First-principles data

Formula  Symmetry  Theory  Result
Ga2GeN4Zn  I-42m, No. 121  DFT-r2SCAN  lowest mode Grüneisen parameter among Γ-point phonons above 50 cm⁻¹ 0.37; mode Grüneisen parameter γi for the highest zone-centre optical mode 1.27; pressure derivative of the highest zone-centre vibrational frequency 4.83 cm⁻¹ per GPa; ω_max(Γ) without LO-TO splitting 734 cm^-1; pressure coefficient of the highest-frequency Raman mode 4.83 cm⁻¹ per GPa; bulk modulus under hydrostatic pressure 193 GPa
Fe2AlGe2  P3m1  r²SCAN+rVV10  lowest mode Grüneisen parameter among Γ-point phonons above 50 cm⁻¹ 0.66; mode Grüneisen parameter γi for the highest zone-centre optical mode 1.45; pressure coefficient of the highest-frequency Raman mode 5.29 cm⁻¹ per GPa; pressure derivative of the highest zone-centre vibrational frequency 5.29 cm⁻¹ per GPa; ω_max(Γ) without LO-TO splitting 376 cm^-1; bulk modulus under hydrostatic pressure 103 GPa
Al3Be2Mn2Rh5Se16  P2/m, No. 10  DFT-r2SCAN  lowest mode Grüneisen parameter among Γ-point phonons above 50 cm⁻¹ -0.34; mode Grüneisen parameter γi for the highest zone-centre optical mode 1.67; pressure derivative of the highest zone-centre vibrational frequency 8.36 cm⁻¹ per GPa; ω_max(Γ) without LO-TO splitting 426 cm^-1; pressure coefficient of the highest-frequency Raman mode 9.13 cm⁻¹ per GPa; hardening of the highest Raman-active phonon for 1% linear compression 23.4 cm^-1